- MgCdZn2O4 [Cmmm, orthorhombic]: DFT-HSE06 theoretical band gap 2.53 eV